When cubic perovskite SrTaO3 is calculated with DFT-PBEsol, the cell volume per atom is 13.0 Å³ per atom.
When orthorhombic Mo1 Si4 Ta1 Zr2 [Pmmm] (2.5 GPa) is calculated with DFT-PBEsol, the length of lattice vector a is 3.641 Å, the cell length b is 4.593 Å, the unit-cell edge length c is 7.558 Å, the mass per unit volume is 7.512 g/cm^3, the average nearest-neighbor distance is 2.592 Å and the avg. NN distance at the Mo site (4 neighbors) is 2.552 Å.
We ran TASK on monoclinic Ge2 In1 Sb1 Te5 [Cm] (remark: doubtful) and found that its electron band mass is 0.34 m_e.
We ran MACE-MPA-0 (machine-learned potential) on cubic Ag1 As1 Cl6 Cs1 Rb1 [F-43m] and found that its polycrystalline P-wave velocity is 3.157 km s⁻¹, its speed of sound (shear waves, polycrystal) is 1.503 km s⁻¹ and its θ_D from elastic constants is 163.1 K.
We ran DFT-PBEsol on tetragonal Br1 F1 Tl2 [P4/mmm] and found that its C13 is 10.79 GPa, its C33 is 50.20 GPa and its C44 is 2.88 GPa.
We ran DFT (LDA) on orthorhombic Ag3 Cu3 Sn2 [Pmm2] (biaxially strained by -2% in the (001) plane) and found that its density of states within about 0.2 eV of the Fermi energy is 0.261 states/eV per atom and its mean in-plane stress σ_∥ (positive = tensile) is -3.277 GPa.
We ran DFT-PBEsol on trigonal Al1 La2 O6 Y1 [P3m1] and found that its directionally averaged hole effective mass (harmonic mean) is 3.889 m_e.
We ran DFT-PBEsol on tetragonal Nb1 O6 Pb2 Sn1 [P4/mmm] (9 GPa) and found that its length of lattice vector a is 4.006 Å, its unit-cell edge length c is 7.992 Å, its mass per unit volume is 9.350 g/cm^3, its average nearest-neighbor distance is 2.153 Å and its avg. NN distance at the Nb site (6 neighbors) is 1.989 Å.
We ran DFT-PBE on orthorhombic Cr4 Sc2 Si5 [Ibam] and found that its largest on-site spin moment is 0.530 μB.
We ran optB88-vdW on monoclinic Pt2 S6 Ta1 [C2/m] (lattice parameters set to TaPt2Se6 values) and found that its density of states within about 0.2 eV of the Fermi energy is 0.552 states/eV per atom.
We ran DFT-PBE on fluorite-type CoSi2 [Fm-3m] (+2% biaxial strain in the (001) plane, other dimensions held) and found that its calculated electronic band gap is 0.00 eV.
When Ti2CSn MAX phase [P63/mmc] (+0.75% shear strain between [11-20] and [1-100]) is calculated with MACE-MPA-0 (machine-learned potential), the total energy per atom referenced to zero strain is 0.224 meV per atom and the shearing stress is 0.638 GPa.
We ran MACE-MPA-0+D3(BJ) (machine-learned potential) on orthorhombic Al1 B1 N2 [Pmm2] (remark: doubtful: it relaxed to a cell whose proportions differ from the given one's by over 8%) and found that its cell volume per atom is 12.5 Å³ per atom.
When an ultrathin sheet of Te5 Zr1 is calculated with DFT (LDA), the workfunction is 4.65 eV.
When SrFeCO2 [P4/mmm] (spins ferromagnetic) is calculated with MS2 (remark: doubtful: it includes the strain energy of another functional's geometry), the ΔH_f is -0.83 eV per atom.
When orthorhombic Ga1 Ta1 [Cmmm] (uniaxial strain ε = +3% along [010]) is calculated with rSCAN, the calculated electronic band gap is 0.00 eV.
When orthorhombic As1 Br1 Ca1 Ti1 [Pmm2] (lattice parameters set to CaTiAsI values) is calculated with revPBE (remark: doubtful), the density of states within about 0.2 eV of the Fermi energy is 0.304 states/eV per atom and the spin polarization near the Fermi level is 99.78 %.
When rhombohedral Cl1 Li4 N1 [R-3m] is calculated with HSE06@PBE, the calculated direct band gap is 3.105 eV.
When triclinic Nb1 O5 Ta1 [P1] (P1 chemical order, 67% hetero-pairs) is calculated with DFT-PBEsol, the length of lattice vector a is 5.469 Å, the cell length b is 6.752 Å and the unit-cell edge length c is 8.601 Å.
We ran DFT-PBE on rhombohedral ordered SnS0.5Se0.5 [R-3m] (lattice parameters set to Ge2SSe values) and found that its C44 is 87.80 GPa, its Poisson's ratio from the Hill-averaged bulk and shear moduli is 0.369, its polycrystalline P-wave velocity is 4.758 km s⁻¹, its speed of sound (shear waves, polycrystal) is 2.166 km s⁻¹ and its θ_D from elastic constants is 262.1 K.
We ran PW91 on BiAlO3 [R3m] and found that its directionally averaged hole effective mass (harmonic mean) is 1.415 m_e.
When hexagonal Ag1 B2 Na1 [P-6m2] (6 GPa) is calculated with DFT-PBE, the density of states within about 0.2 eV of the Fermi energy is 0.137 states/eV per atom.
When orthorhombic C4 Pb1 Si3 [Amm2] is calculated with DFT-PBEsol, the B_0 is 182 GPa.
We ran DFT (LDA) on trigonal Ca1 F6 In1 Li1 [P-31c] and found that its calculated direct band gap is 5.268 eV.